## hydroxylated monoclinic HfO2(001) with 7.6 bridging OH/nm², reaction O-H* + (O)2Hf(NMe2)2* → (O)3Hf(NMe2)* + HNMe2 (later ligand exchange; following O-H* + Hf(NMe2)4 → O-Hf(NMe2)3* + HNMe2 and then O-H* + O-Hf(NMe2)3* → (O)2Hf(NMe2)2* + HNMe2; the grafted Hf is bonded to three O of the surface), surface cell area 1.06 nm²
r2SCAN+rVV10 results
Bader charge of the reacting O atom at the transition state: -1.32 e
Bader charge of the reacting H atom at the transition state: 0.58 e
Bader charge of the reacting N atom at the transition state: -1.26 e

## methylated amorphous SiO2 (a model of SiOCH), with 2.8 Si-CH3 and 1.4 OH per nm², carrying the product of O-H* + Ru(PhEt)(Et-chd) → O-Ru(PhEt)(Et-chd·H)*, reaction Ru(PhEt)(Et-chd·H)* + H2 → RuH(PhEt)(Et-chd·H)* + H* (with that H on an atom that held the fragment), 1.45 nm² cell
r2SCAN+rVV10 results
remark: one patch of a glass that a learned potential made; the slab may have a lower form
Bader charge of the reacting O atom at the transition state: -1.57 e
Bader charge of the reacting Ru atom at the transition state: 0.88 e